monoclinic zirconium(IV) oxide, vanadium-for-Zr substitution, charge +2, spin 1/2, about C1 symmetry, nucleus: V with 6 O at 1.71 to 2.35 Å, part of the defect, 2.86 Å from the atom with the most spin / PBEsol on HSE06 geometries (remark: transition-metal guests' couplings missed their lab check; a lower, rearranged state exists) / isotropic ⁵¹V hyperfine coupling a -0.85 MHz / axial ⁵¹V hyperfine coupling b (A∥ = a + 2b) 1.29 MHz
surface-fluorinated rutile-type SnO$_{2}$(110) with an areal F density of 9.3 nm⁻², reaction Sn(OiPr)* + F* + iPrOH(g) → Sn(OiPr)2* + HF(g) at a top Sn atom (originally bonded to 5 O and 1 F), 1.29 nm² surface cell / rev-vdW-DF2//r2SCAN+rVV10 (remark: not checked against measurements; a state may be metastable; sensitive to the slab's thickness) / reaction energy of the ligand's uptake 1.77 eV
germanium, Au substitutional (Au$_{Ge}$), at the measured lattice, charge 0, spin 1/2, about Cs symmetry, nucleus: Au with 4 Ge at 2.42 to 2.48 Å, part of the defect, 2.48 Å from the atom with the most spin / HSE06 (remark: sensitive to the k-mesh) / net spin on the atom (in its Voronoi cell) 0.151 electrons / net s spin on the atom (in its PAW sphere) -0.002 electrons / net p spin on the atom (in its PAW sphere) 0.062 electrons / net d spin on the atom (in its PAW sphere) 0.041 electrons
gas-phase dissociation LaH(NMe2)2 → LaH(NMe2) + NMe2 / r2SCAN-D4//ωB97X-D3(BJ) (remark: not checked against measurements) / bond dissociation energy at 0 K 3.33 eV